DFT results

Calculations on the (0001) trigonal Pb<sub>18</sub>InTi<sub>8</sub>Zr<sub>24</sub>C<sub>16</sub>As surface in #156 (slab: large) with the study of adsorption in BEEF-vdW (on RPBE's structures) yield a standard deviation σ<sub>BEEF</sub> of the binding energy of adsorbed OH of 0.17 eV.
With the study of adsorption in BEEF-vdW (on RPBE's structures), we obtain for the (111) cubic Ag<sub>6</sub>CaO<sub>8</sub> surface in #225 (slab: large) a standard deviation σ<sub>BEEF</sub> of the binding energy of adsorbed OH of 0.18 eV, a standard deviation σ<sub>BEEF</sub> of the binding energy of adsorbed OOH of 0.33 eV and a σ<sub>BEEF</sub>-vdW(ΔE<sub>ads</sub>(OH) − ΔE<sub>ads</sub>(OOH)) of 0.17 eV.